Computed values

Formula  Space group  Functional  Magnetic moment per atom [μB/atom]
Cs2NaAlSb2  Ibam  r2SCAN  0.00
Y2WSiO8  I-4  HSE06  0.00